Simulation summary

r²SCAN run on GaAs (F-43m) with Pb replacing 1.56% of the Ga atoms (3.4×10²⁰ cm⁻³), neutral dopants in a periodic supercell, lattice constants fixed at the undoped r2SCAN values, -43m site symmetry (remark: not checked against measurements) finished: mean nearest-neighbor distance of Pb = 2.710 Å, displacement of Pb from the lattice site = 0.00 Å, mean nearest-neighbor distance of the replaced atom in the undoped host = 2.454 Å